Computed values

Compound  Symmetry  Case  Functional  Remark  Lattice thermal conductivity at 200 K [W/(m K)]  Lattice thermal conductivity at 400 K [W/(m K)]  Lattice thermal conductivity at 600 K [W/(m K)]
Si  -  Cu at an interstitial site (Cu_i), neutral, 1 unpaired electron, 1e20 defects/cm³  PBEsol (partly with r²SCAN force constants) + T-matrix and Boltzmann transport  the same calculation in r2SCAN missed its lab check; leaves out scattering by the defect's spin or reorientation; sensitive to a small gap between the defect's levels  91.8  50.7  35.5
Ge  -  I substitutional (I_Ge), charge +1, no free-carrier scattering, 1e20 defects/cm³  HSE06 (partly with r²SCAN force constants) + T-matrix and Boltzmann transport  the same calculation in r2SCAN missed its lab check on dopants that give free carriers; rough, as its electronic state depends on the k-points; the force constants are rough  37.5  23.4  17.3
rutile SnO2  P42/mnm  Cl on O's site, charge +1, no free-carrier scattering, 1e20 defects/cm³, averaged over directions  HSE06 (partly with r²SCAN force constants) + T-matrix and Boltzmann transport  the same calculation in r2SCAN missed its lab check on dopants that give free carriers; the defect's scattering is probably a little low; rough, as an atom is too loosely held to be harmonic  58.7  28.6  18.9
InP  -  Cr substitutional on In (Cr_In), neutral, 3 unpaired electrons, 1e20 defects/cm³  r²SCAN + T-matrix and Boltzmann transport  this method missed its lab check; leaves out scattering by the defect's spin or reorientation; rough, as its electronic state depends on the k-points  14.5  10.4  8.11
4H-SiC  P63mc  Fe on Si's site, 4H polytype, hexagonal (h) Si site, charge +2, 2 unpaired electrons, no free-carrier scattering, 1e20 defects/cm³, averaged over directions  HSE06 (partly with r²SCAN force constants) + T-matrix and Boltzmann transport  the same calculation in r2SCAN missed its lab check on dopants that give free carriers; the defect's scattering is probably a little low; leaves out scattering by the defect's spin or reorientation; from a small supercell, whose images affect the defect strongly  396  163  110
ZnSe  -  Al substitutional on Zn (Al_Zn), charge +1, no free-carrier scattering, 1e20 defects/cm³  PBEsol (partly with r²SCAN force constants) + T-matrix and Boltzmann transport  the same calculation in r2SCAN missed its lab check on dopants that give free carriers; the defect's scattering is probably a little low  25.6  11.9  7.39
zinc blende BP  -  Co at an interstitial site (Co_i), charge +1, 2 unpaired electrons, no free-carrier scattering, 1e20 defects/cm³  HSE06 (partly with r²SCAN force constants) + T-matrix and Boltzmann transport  the same calculation in r2SCAN missed its lab check on dopants that give free carriers; leaves out scattering by the defect's spin or reorientation; from a small supercell, whose images affect the defect strongly  300  145  103
ZnInGaO4  R3m  V on Zn's site, ordered model, charge +1, 2 unpaired electrons, no free-carrier scattering, 1e20 defects/cm³, averaged over directions  HSE06 (partly with r²SCAN force constants) + T-matrix and Boltzmann transport  the same calculation in r2SCAN missed its lab check on dopants that give free carriers; the defect's scattering is probably a little low; leaves out scattering by the defect's spin or reorientation; the real, disordered material conducts heat much less well  40.1  16.6  10.4